| compound | space group | system | method | remark | result | experimental value |
|---|---|---|---|---|---|---|
| Ba2CuO3 | No. 71 | (001)-plane biaxial strain: +1.5% | DFT-PBEsol | without LO-TO splitting | top zone-centre optical mode 490 cm^-1 | - |
| ditungsten nitride | No. 194 | (10-10)-plane biaxial strain: +3% | hybrid DFT (HSE06) | - | volume 12.3 Å³/atom | - |
| InGa2P2As | No. 119 | under 0.5 GPa | hybrid DFT (HSE06) | - | theoretical electronic band gap 1.64 eV | - |
| TiNiCuAl | No. 216 | (001) in-plane biaxial strain of +1%, no out-of-plane cell relaxation | DFT (LDA) | - | D(E) averaged from about 0.2 eV below to about 0.2 eV above EF 0.530 states/eV per atom; Fermi-surface average of vF 3.111 10⁵ m/s | - |
| Cd2SnS2Se | No. 156 | with the lattice vectors of Pb2SnS2Se | HSEsol | doubtful: a control may not isolate what it is meant to, or may not be quite as described | theoretical electronic band gap 0.80 eV | - |
| SrFI | P4/nmm | - | r²SCAN0 | - | theoretical electronic band gap 6.59 eV | - |
| LaYInCd | No. 216 | - | hybrid DFT (HSE06) | - | D(E) averaged from about 0.2 eV below to about 0.2 eV above EF 0.623 states/eV per atom; Fermi-surface average of vF 3.945 10⁵ m/s; polycrystalline shear modulus in the Voigt-Reuss-Hill approximation 30.10 GPa; VRH-averaged elastic modulus E 76.25 GPa; C11 74.49 GPa; C12 44.39 GPa | - |
| silver sulfide | No. 19 | - | DFT (r2SCAN) | - | a 4.329 Å; cell parameter along the b axis 6.920 Å; cell parameter along the c axis 7.328 Å; D_calc 7.498 g/cm^3; mean nearest-neighbor separation 2.575 Å | Ag2S (α, monoclinic, P21/c): density 7.23 g/cm³ |
| HfTi2InC | No. 123 | - | r²SCAN+SOC | - | D(E) averaged from about 0.4 eV below to about 0.4 eV above EF 0.695 states/eV per atom | - |
| Nb11Ni | No. 71 | - | hybrid DFT (HSE06) | - | theoretical electronic band gap 0.00 eV | - |
| Ti5Ru4Al | P4/mmm | - | DFT-PBEsol | - | compression modulus 198 GPa | - |
| WPtAg | P4/nmm | - | HSEsol | - | lowest q = 0 optical phonon frequency ν_opt (minus sign if imaginary) 42.28 cm^-1 | - |
| Cd4SSeTe2 | P3m1 | - | DFT (LDA) | doubtful: it includes the strain energy of another functional's geometry | ΔEf -0.43 eV atom⁻¹ | - |
| HfNbGe2 | No. 44 | - | HSE03 | - | theoretical electronic band gap 0.00 eV | - |
| SrSnS2 | P21/m | - | PET-OMAD-S (machine-learned potential) | - | ΔEf -1.32 eV atom⁻¹ | - |
| Rh5Pt | No. 65 | - | SevenNet-0 (machine-learned potential) | - | lowest q = 0 optical phonon frequency ν_opt (minus sign if imaginary) 83.49 cm^-1 | - |
| CdZrSeO6 | P312 | on the lattice of CdTiSeO6 | MACE-MPA-0 (machine-learned potential) | without LO-TO splitting | top zone-centre optical mode 689 cm^-1 | - |
| L10 NbIr | - | (110)-plane biaxial strain: +0.8% | N12 | without LO-TO splitting | top zone-centre optical mode 198 cm^-1 | - |
| La4GaPS2 | P2/m | - | DFT (r2SCAN) | - | theoretical electronic band gap 0.00 eV | - |
| LaY5Sc2O12 | No. 1 | - | DFT-PBEsol | - | total (electronic + ionic) dielectric constant 14.6 | - |
| BaPd2Si | No. 166 | - | DFT (r2SCAN) | - | volume 22.6 Å³/atom | - |
| MgBi2S6 | C2/m | - | DFT-PBEsol | - | volume 24.0 Å³/atom | - |
| YNi4Ge | No. 65 | - | DFT (r2SCAN) | without LO-TO splitting | top zone-centre optical mode 312 cm^-1 | - |
| LuZr3N4 | No. 221 | - | OFR2 | - | ΔEf -2.01 eV atom⁻¹ | - |
| Sc2RuZn2 | No. 139 | - | rev-vdW-DF2 | - | D(E) averaged from about 0.2 eV below to about 0.2 eV above EF 0.337 states/eV per atom | - |
| ordered In0.6Ga0.4Sb | No. 119 | - | PET-OMAD-S (machine-learned potential) | without LO-TO splitting | top zone-centre optical mode 205 cm^-1 | - |
| MgHgZn2Se4 | P3m1 | - | DFT-PBEsol | - | ΔEf -0.66 eV atom⁻¹ | - |
| LaIn2AuO6 | No. 2 | - | hybrid DFT (HSE06) | - | theoretical direct band gap 3.571 eV; hole conductivity effective mass (directional harmonic mean) 1.717 m0; polycrystalline shear modulus in the Voigt-Reuss-Hill approximation 54.10 GPa; VRH-averaged elastic modulus E 142.5 GPa; ν (Hill average) 0.317; aggregate compressional wave velocity VP 5.036 km s⁻¹ | - |
| Pd5GeP | No. 123 | - | HSEsol | - | volume 14.4 Å³/atom | - |
| Li2BaSiS4 | No. 121 | - | PET-MAD-S 1.6 (machine-learned potential) | - | volume 21.9 Å³/atom | - |
| IrCu8 | I4/mmm | - | DFT-PBEsol | - | D(E) averaged from about 0.2 eV below to about 0.2 eV above EF 0.470 states/eV per atom | - |
| NiCo2Pt | No. 123 | - | DFT (r2SCAN) | without LO-TO splitting | top zone-centre optical mode 253 cm^-1 | - |